RbAcNb₂O₇ in P4/mmm by r²SCAN => average partial charge on rubidium by Bader partitioning 0.90 e, average partial charge on actinium by Bader partitioning 2.31 e, average partial charge on niobium by Bader partitioning 2.83 e, average partial charge on oxygen by Bader partitioning -1.27 e
TiNbPdCu in P4mm by r²SCAN => average partial charge on titanium by Bader partitioning 1.26 e, average partial charge on niobium by Bader partitioning 0.20 e, average partial charge on palladium by Bader partitioning -1.02 e, average partial charge on copper by Bader partitioning -0.44 e
Li2B3O4F3 in P212121 by r²SCAN => average partial charge on lithium by Bader partitioning 0.91 e, average partial charge on boron by Bader partitioning 2.46 e, average partial charge on oxygen by Bader partitioning -1.65 e, average partial charge on fluorine by Bader partitioning -0.87 e
Ca₃YRh₈ in R3m by r²SCAN => average partial charge on calcium by Bader partitioning 1.33 e, average partial charge on yttrium by Bader partitioning 1.71 e, average partial charge on rhodium by Bader partitioning -0.71 e